Computed values

## amorphous oxide with a metal composition of In:Ga:Zn = 10:1:1, O atom (bonded to 4 In; 2.93 Å from the defect) at an O vacancy holding one H (charge +1; as H on metal; the missing O was bonded to 3 In; nearest metals In at 1.9 Å, In at 2.2 Å, In at 2.8 Å, In at 3.3 Å and In at 3.6 Å)
DFT (r2SCAN) results
remark: not checked against measurements; a learned potential made the glass; without the cell's charged background, about 0.2 eV higher per unit of positive charge; with the core hole its sign may differ
initial-state O 1s core-level shift (CLS) from the mean O binding energy in the defect-free film: 0.53 eV
initial-state O 1s core-level binding energy shift relative to the same atom in the defect-free structure: 0.30 eV

## HfAl (Cmcm, no. 63), Hf_i defect, non-split, open-site interstitial, lowest E_f of those found
PBEsol + dilute-defect thermodynamics with r2SCAN vibrations results
remark: not checked against measurements
lg cd at thermal equilibrium, 400 °C, stoichiometric material, cd per lattice site: -27.8
lg cd at thermal equilibrium, 400 °C, +0.2 at.% Al off stoichiometry, cd per lattice site: -30.7
lg cd at thermal equilibrium, 400 °C, +0.2 at.% Hf off stoichiometry, cd per lattice site: -25.0

## hydroxylated α-Al2O3(0001), with 5.1 terminal OH and 5.1 bridging OH per nm², reaction O-H* + SiMe3(NMe2) → O-SiMe3* + HNMe2 (first ligand exchange), 1.37 nm² cell
HSE06-D3(BJ)//r2SCAN+rVV10 results
remark: r2SCAN+rVV10 missed its lab check on barriers
forward reaction barrier from the adsorbed state: 0.79 eV
saddle-point energy relative to the separated reactants: 0.05 eV
energy barrier of the reverse surface reaction, from adsorbed products: 1.47 eV

## cyclopentadienyl on the Rh(211) surface, A = 1.07 nm²
optB88-vdW//rev-vdW-DF2 results
remark: not checked against measurements; a forced packing, past saturation
average formation energy per adsorbate with respect to CH4 and H2 gases, 4.7 adsorbates/nm²: 4.99 eV

## AlN(0001) with 3 NH2 + 1 NH3 per four top-layer Al atoms, one on each, etch step *Al + *NH2 + HF(g) + H2O(g) → *Al-F + H2O(g) + NH3(g) (HF turning NH2 into NH3, with H2O as the proton's relay), in-plane cell area of 1.00 nm²
RPBE//r2SCAN+rVV10 results
remark: not checked against measurements; includes a rearrangement after desorption; the polar slab has an unscreened field
ΔE for desorbing both volatile reaction products: -3.29 eV

## amorphous In-Ga oxide (In:Ga = 3:1), O atom (bonded to 3 In and 1 Ga; 2.84 Å from the defect) at an O vacancy (charge 0; the missing O was bonded to 1 In and 2 Ga; nearest metals Ga at 1.6 Å, Ga at 1.9 Å, In at 2.0 Å, Ga at 3.2 Å and In at 3.2 Å)
DFT (r2SCAN) results
remark: not checked against measurements; a learned potential made the glass; with the core hole its sign may differ
initial-state O 1s core-level shift (CLS) from the mean O binding energy in the defect-free film: 0.20 eV
initial-state O 1s core-level binding energy shift relative to the same atom in the defect-free structure: -0.22 eV

## Al(N(CH3)2)2Cl adsorbed on Al/Rh-terminated RhAl(110)
RPBE//rev-vdW-DF2 results
remark: the same calculation in rev-vdW-DF2 missed its lab check
adsorption energy (negative values indicate binding): -1.11 eV
formation energy w.r.t. Al(s) + CH4(g) + NH3(g) + HCl(g) + H2(g): 2.09 eV

## clean Mo(110) surface, surface Mo atom (bonded to H and 10 Mo; level with the adsorbate-free surface's top heavy atom; one of 2 alike) beside the adsorbed product of the step SiHMe3 → SiMe3* + H*, adsorption density 0.89 nm⁻²
PBEsol ΔSCF on r2SCAN+rVV10 geometries results
remark: its lab check passed, but had no case like this; the product may have lower forms
binding energy Eb of the molybdenum 3d5/2 level with respect to the Fermi energy after calibration to one experimental line: 227.69 eV
Mo 3d5/2 binding energy shift relative to the substrate peak: -0.21 eV

## reactant complex of the gas-phase oxidative addition Ru(chd)(CO)2 + HI → RuH(chd)I(CO)2, singlet; chd: 1,3-cyclohexadiene
r2SCAN-D4//ωB97X-D3(BJ) results
remark: not checked against measurements
relative enthalpy ΔH at 298 K (isolated reactants taken as zero): -60.8 kJ/mol

## HZO (HfZrO4) (Pc, no. 7), Al_Zr-H_i pair, polar orthorhombic phase, Hf and Zr in alternate (001) planes, charge 0, atom: O with 1 H at 0.98 Å, 1 Al at 1.96 Å, 1 Hf at 2.38 Å and 1 Zr at 2.45 Å, 1.0 Å from the defect
PBEsol ΔSCF on r2SCAN geometries results
remark: such values missed their lab check
oxygen 1s core-electron binding energy minus its value at the same site in the defect-free lattice: 1.67 eV
ΔEB(O 1s) relative to the perfect-crystal O site average: 1.44 eV

## reaction of the F⁻ anion with the silicon nitride model compound Si(NH2)(OH)2-N(SiH3)2 to break the Si–N bond under aqueous conditions, 3 additional explicit H₂O, etchant at 1 mol L⁻¹, associative reaction path
LC-ωPBE-D3(BJ)/SMD//B3LYP-D4 results
remark: this method missed its lab check; the change with temperature is unreliable; ωB97M-V's Si-N barriers are far below those from measured etch rates
log10 of the Eyring rate constant per bond (s⁻¹) at 80 °C and 1 M etchant: -2.8

## fcc Cu Σ5 (210)[001] symmetric tilt grain boundary with Al segregant, substituted for Cu, areal solute concentration 3.5 atoms/nm²
PBEsol + Landauer transport results
remark: the same calculation in r2SCAN missed its lab check on pure metals' clean boundaries; may not be converged
impurity-induced excess boundary resistance (resistance × area): 0.016 fΩ m²
area-normalized resistance: 0.155 fΩ m²
electron reflection coefficient R (mean): 15.2 %
G/A (Landauer): 0.9831 ×10¹⁵ S/m²

## Sn-alloyed polar Pca2₁ HfO2 with Sn on 12.5% of cation sites, zero external stress, one Hf28Sn4O64 SQS supercell, one domain, index 1 for the long axis and 3 for the polar axis, pointing along P relative to fluorite
hybrid DFT (HSE06) results
remark: not checked against measurements
piezoelectric modulus e33: -2.26 C m⁻²
piezoelectric modulus e31: -3.74 C m⁻²
piezoelectric modulus e32: -2.02 C m⁻²
piezoelectric modulus e15: -0.59 C m⁻²
piezoelectric modulus e24: 0.33 C m⁻²

## Hf0.5Zr0.5O2:Ga (Pca2₁, 6.25% cation-site substitution, 1.56% of O sites vacant for charge balance), stress-free, single Hf15Zr15Ga2O63 special quasirandom structure, collective polarization reversal through the nonpolar tetragonal intermediate
r2SCAN+rVV10 results
remark: this method missed its lab check; the tetragonal structure is distorted; real films switch at far lower fields
intrinsic coercive field from max. dE/dP along the path, forward switching: 8.3 MV/cm
ideal coercive field from the steepest point of the switching energy profile, backward: 4.9 MV/cm

## zinc-blende AlAs (F-43m), K on Al's site
hybrid DFT (HSE06) results
dNN(K–As) at q = 0: 2.91 Å
potassium displacement from the lattice site in the 0 charge state: 1.23 Å
dNN(K–As) at q = -1: 2.80 Å
potassium displacement from the lattice site in the -1 charge state: 1.07 Å
dNN(K–As) at q = -2: 2.82 Å
potassium displacement from the lattice site in the -2 charge state: 0.99 Å

## chlorine-passivated Si(100)-2×1 surface with one chlorine atom on each dimer atom, etch step (*Si)2SiCl2 + HF(g) → (*Si)SiCl2F + *SiH (HF breaking the Si-Si back bond; once the site has reacted with 1 Cl2), in-plane cell area of 1.18 nm²
transition-state theory on r2SCAN+rVV10 results
remark: this method missed its lab check on barriers; includes the strain of a crowded layer
log10 of the reaction rate per free site in s⁻¹ from the gas phase at 1 Torr and 25 °C: -13.0
log10 of the reaction rate per free site in s⁻¹ from the gas phase at 1 Torr and 250 °C: -6.4
log10 of the reaction rate per free site in s⁻¹ from the gas phase at 1 Torr and 600 °C: -2.8
log₁₀ of the surface reaction rate constant k (s⁻¹) from the adsorbed state at 25 °C: -7.2
log₁₀ of the surface reaction rate constant k (s⁻¹) from the adsorbed state at 250 °C: 0.6